NiTeI2 (P21/m) by r2SCAN+U+rVV10 => max. atomic-sphere spin moment ms 1.34 μB
Cs2GdYO4 (P-3m1) by r²SCAN => mean Gd spin magnetic moment including the spin polarization it induces 7 μB
Ni4Ir2In2C (P4/mmm) by r²SCAN => K0 207 GPa
TaCoGa (P-6m2) by r²SCAN => modulus of the Co atomic spin moment with SO coupling 0.86 μB
K3NaFeCl6 (C2/m) by r2SCAN+U+rVV10 => paramagnetic Curie temperature θp -6.2 K
TiFePt14 (P4/mmm) by r²SCAN => density of states at the Fermi level 1.01 per eV per atom
Pd2AgAu (Imma) by r²SCAN => Im ε_inter at ħω = 0.5 eV 45, Im ε_inter at ħω = 0.75 eV 34, Im ε_inter at ħω = 1 eV 28, Im ε_inter at ħω = 1.25 eV 23, Im ε_inter at ħω = 1.5 eV 20, Im ε_inter at ħω = 2 eV 15
Ta2MnNi9 (P4/mmm) by r²SCAN (remark: metallic, and in good metals electrons carry most of the heat) => Pugh's ductility index (B/G) 2.10, longitudinal wave speed cL 5.68 km s⁻¹, transverse wave speed cT 3.06 km s⁻¹, average sound velocity 3.42 km s⁻¹, TD 447 K, lower limit of lattice thermal conductivity 1.3 W/(m K)
Rb2BaP4O12 (I-4) by r2SCAN shifted to the HSE06 gap => optical absorption edge at 1 μm⁻¹ (direct transitions only) 8.30 eV, computed excess of the optical onset over the energy gap 0.90 eV, optical absorption edge at 10 μm⁻¹ (direct transitions only) 8.90 eV, absorption coefficient at 589 nm from direct transitions 0.00 per μm, ideal solar cell efficiency for a 0.5 μm thick absorber with direct absorption only 0.0 %
La6Sb3Te2Se (C2/m) by r2SCAN+rVV10 => plasma energy ħω_p 3.43 eV, r.m.s. Fermi speed 5.97 ×10⁵ m/s, interconnect figure of merit ρλ 26.1 ×10⁻¹⁶ Ω m², minimum plasma frequency 3.22 eV, Drude plasma energy (maximum over directions) 3.75 eV, ρλ product along the best axis 22.9 ×10⁻¹⁶ Ω m²
Pt5In (C2/m) by r²SCAN => shear modulus G 56.8 GPa, tensile modulus 158 GPa, Poisson's ratio σ 0.39, density 19 g/cc, bulk modulus −V(∂P/∂V) 233 GPa, universal anisotropy factor AU 0.38
KNpO2(NO3)3 (C2/c) by r2SCAN+U => 2p orbital population per N atom (occupied states) 1.8, occupied N 2p band center relative to the valence band maximum -7.74 eV, 2p orbital population per O atom (occupied states) 4.4, occupied O 2p band center relative to the valence band maximum -3.03 eV